Computed values

r2SCAN run on orthorhombic LiMnOs₃ [Pbcm] finished: magnetization M = 0.00 μB/atom
r2SCAN+rVV10 run on rhombohedral thallium antimony ditelluride (TlSbTe₂) [R-3m] finished: magnetization M = 0.00 μB/atom
r2SCAN run on hexagonal Fe₂W [P6₃/mmc] finished: magnetization M = 1.73 μB/atom
r2SCAN+rVV10 run on orthorhombic La₂NiS₅Zn [Cmc2₁] finished: magnetization M = 0.00 μB/atom
r2SCAN run on half-Heusler GeInLi finished: magnetization M = 0.00 μB/atom
r2SCAN run on hexagonal Ce₂Os₃Re [P6₃/mmc] finished: magnetization M = 0.00 μB/atom
r2SCAN+rVV10 run on In4Bi3Sb [P-43m] finished: magnetization M = 0.00 μB/atom
r2SCAN run on 3R-silver nickel oxide (remark: the magnetic order is undecided) finished: magnetization M = 0.25 μB/atom
r2SCAN run on tetragonal BCo₂Ni₄ [P4/nbm] (remark: the magnetic order is undecided) finished: magnetization M = 0.74 μB/atom
r2SCAN run on monoclinic In₂N₄SiZn [Pc] finished: magnetization M = 0.00 μB/atom
r2SCAN+U+rVV10 run on triclinic Cl₇CoFeHo [P-1] (remark: 4f moments left out; the magnetic order is undecided) finished: magnetization M = 0.70 μB/atom
r2SCAN+U+rVV10 run on FePdSbO5 [Imma] finished: magnetization M = 0.00 μB/atom
r2SCAN run on orthorhombic BN₅Sn₃ [Pnma] finished: magnetization M = 0.00 μB/atom
r2SCAN+rVV10 run on NiAs-type palladium monotelluride finished: magnetization M = 0.00 μB/atom
r2SCAN run on ZnIn2As2Te [Pmn21] finished: magnetization M = 0.00 μB/atom
r2SCAN run on orthorhombic HfNNi₂ [Cmcm] (remark: the magnetic order is undecided) finished: magnetization M = 0.24 μB/atom
r2SCAN run on Mg3MnScN4 [I-4m2] finished: magnetization M = 0.00 μB/atom
r2SCAN+rVV10 run on trigonal Al₂S₄Ti [P31m] finished: magnetization M = 0.00 μB/atom
r2SCAN run on A15 IrNb₃ finished: magnetization M = 0.00 μB/atom
r2SCAN run on tetragonal Al₂₄MnTi₇ [P4/mmm] finished: magnetization M = 0.00 μB/atom
r2SCAN+rVV10 run on monoclinic AlCrFeScTe₆ [Cm] finished: magnetization M = 0.28 μB/atom
r2SCAN run on triclinic C₂S₈Sc₉ [P-1] finished: magnetization M = 0.00 μB/atom
r2SCAN run on triclinic AlNbO₆Pt [P-1] finished: magnetization M = 0.00 μB/atom
r2SCAN run on tetragonal AlMn₄Ti₃ [P4/mmm] finished: magnetization M = 0.78 μB/atom